Computed values

With r2SCAN+D4, we obtain for AuSbTe (C2/m) a heat of formation of -0.1 eV per atom.

Calculations on Ag₂BaSiSe₄ (I222) with r2SCAN yield a hole effective mass in the heaviest direction of 0.551 m0 and a splitting between the top two valence bands at the VBM of 1.57 eV.

Calculations on Zr₃TiPb₂C₂ (P3m1) with r2SCAN yield a D_calc of 8.81 g/cm^3, a formation energy with respect to competing phases of 19 meV atom⁻¹, an E_coh of 6.08 eV per atom and a DOS at the Fermi level of 0.43 per eV per atom.

Calculations on Rb3TaO4 (Pnma) with HSE06, on the structure from r2SCAN+rVV10 yield an ion-clamped dielectric constant from the HSE06 hybrid functional of 2.54.

Calculations on Ni₃S₂ (R32) with r2SCAN yield a magnetic moment of 0.0 μB/atom.

Calculations on Pa₅SnSb₃ (P6₃/mcm) with r2SCAN+rVV10 yield a D_calc of 11.87 g/cm^3, an E_coh of 5.66 eV per atom and a DOS at the Fermi level of 1.45 per eV per atom.

With isotropic Eliashberg theory in PBEsol, we obtain for RhBe₂ (I4/mmm) an isotropic Eliashberg Tc of 0.2 K. In the lab, RhBe2 (phase not stated) shows a superconducting temperature of 1.37 K.

Calculations on TlAsTe₂ (P2/c) with HSE06 yield a calculated bandgap of 0.7 eV. Measurements on TlAsTe2 (amorphous) find an optical gap of 0.62 eV (300 K).

Calculations on ZnAlSbSe (Pmn2₁) with r2SCAN+rVV10, averaged at 300 K yield an average hole effective mass of 0.32 m0.

Calculations on Nb₂Bi (P4/nmm) with r2SCAN yield a magnetic moment of 0.0 μB/atom.

Calculations on ZrTi2Ga4 (I4/mmm) with r2SCAN yield a mean atomic volume of 17 Å^3/atom.

Calculations on InCrS2 (Cm) with r2SCAN+rVV10 yield a D_calc of 4.62 g/cm^3 and an E_coh of 3.94 eV per atom.